DFT results

According to HSE06, Pm₂S₃ (promethium(III) sulfide) (R3̄c, No. 167) (remark: 4f levels left out) has a theoretical smallest direct gap of 3.52 eV and a theoretical electronic band gap E_g with SOC included of 3.32 eV. According to r2SCAN+rVV10, a (101̄0)-oriented surface of scandium iron arsenide Sc₆FeAs₂ (P6̄2m, No. 189) has a surface energy per unit area of 1.18 J/m².